First-principles data

| Crystal | Symmetry | Case | Method | Remark | Result |
|---|---|---|---|---|---|
| tetragonal ZrTaSi | I4/mmm, tetragonal | applied [001]–[100] shear of +1.5% | HSE12 | - | D(E) averaged from about 0.2 eV below to about 0.2 eV above E_F 0.298 states/eV per atom; strain energy 1.304 meV per atom; tangential stress 1.544 GPa |
| RhSn2 | I4/mcm | +2% biaxial strain in the (001) plane, other dimensions held | PBEsol | - | D(E) averaged from about 0.2 eV below to about 0.2 eV above E_F 0.409 states/eV per atom; strain energy 13.66 meV per atom; direction-averaged in-plane stress σ_ip (positive for tension) 5.406 GPa |
| rhombohedral In2Ga2Al3As7 | R3m, rhombohedral | - | PBEsol | - | formation enthalpy -0.3 eV per atom |
| MgPtTe | F-43m | - | HSE06 | doubtful: it includes the strain energy of another functional's geometry | formation enthalpy -0.8 eV per atom |
| MgMoN2 | P63/mmc | -4.5% biaxial strain in the (10-10) plane, other dimensions held | optB88-vdW | - | strain energy 88.22 meV per atom; direction-averaged in-plane stress σ_ip (positive for tension) -35.22 GPa |
| rock-salt InAs | Fm-3m | +1% biaxial strain in the (001) plane | PET-OMat-S (machine-learned potential) | - | strain energy 1.936 meV per atom; direction-averaged in-plane stress σ_ip (positive for tension) 1.299 GPa |
| hexagonal Ta2NbN3 | P6_3/mmc, hexagonal | - | r²SCAN+SOC | - | atomic volume 11 Å^3/atom |
| orthorhombic Ba2ZnO3 | Immm, orthorhombic | - | HSE06 | - | calculated E_gap 3.4 eV |
| Be3Zn3S2Se4 | Cm | - | r2SCAN | - | ρ_calc 4.422 g/cm3; average nearest-neighbor distance ⟨d_NN⟩ 2.248 angstrom; unit-cell parameter a 13.94 angstrom; b-axis length 3.739 angstrom; c-axis lattice parameter 9.043 angstrom; angle β between the conventional lattice vectors a and c 106.0 ° |
| trigonal Sn6SiC | P3m1, trigonal | +0.75% (0001) biaxial strain | PBEsol | without LO-TO splitting | highest Γ-point phonon frequency 522 cm-1 |
| monoclinic Rb3Sc3TeSe5 | Cm, monoclinic | - | PET-MAD-S 1.6 (machine-learned potential) | - | formation enthalpy -1.8 eV per atom |
| tetragonal SnCdSeTe | P4mm, tetragonal | - | SevenNet-l3i5 (machine-learned potential) | - | K_0 29 GPa |
| trigonal TaMo3C2N2 | P3m1, trigonal | - | PBEsol+DMFT | - | largest paramagnetic-state d-shell local moment at long times 0.092 μ_B; largest unscreened (instantaneous) d-shell local moment 1.722 μ_B; quasiparticle mass renormalisation 1.086 |
| monoclinic HfIn2N2 | Pm, monoclinic | - | PET-OMat-S (machine-learned potential) | doubtful: it includes the strain energy of another functional's geometry | formation enthalpy -0.4 eV per atom |
| tetragonal HfZrMo2Ge2 | I4mm, tetragonal | - | r²SCAN+SOC | - | calculated E_gap 0.0 eV |
| PtI2Br2 | P2/m | - | r²SCAN+D3(BJ) | - | K_0 26 GPa |